Calculated properties

Within rev-vdW-DF2, the band of the O-H stretch of hydrogen-bonded OH bonded to Si (one mode per cell) at the reacting site after the step O-H* + SiMe3Cl → O-SiMe2Cl* + CH4 on amorphous SiO2 with 4.1 OH per nm² (1.5 nm² cell) (remark: such values missed their lab check in r2SCAN+rVV10; one small patch, and a learned potential made the glass; the product may have lower forms) is found to have a harmonic frequency of 3418 cm⁻¹.
Interstitial B in Ti2N (space group P42/mnm) (most stable site, B taken from B2H6 with release of H2) was studied in PBEsol on rescaled r2SCAN geometries (remark: not checked against measurements), where its heat of solution without zero-point correction equals 0.61 eV and its dissolution energy with r2SCAN zero-point correction equals 0.29 eV.